DFT results

| crystal | system | functional | remark | energy of the transition state relative to the gas-phase reactant [eV] |
|---|---|---|---|---|
| CH3CH2CH2CH3(ads) → CH3CH2CH2CH2(ads) + H(ads) on the Ru(10-15) surface | - | RPBE//rev-vdW-DF2 | - | 0.90 |
| the reaction N2H4* → NH2NH* + H* on Mo(110) precovered with 12.5 NH per nm² | 1.12 nm² cell | optB88-vdW//rev-vdW-DF2 | the same calculation in rev-vdW-DF2 missed its lab check on clean surfaces' barriers; the barrier may be too high, as the path starts above the reactants' lowest state; any barrier to entering the layer is left out | 0.34 |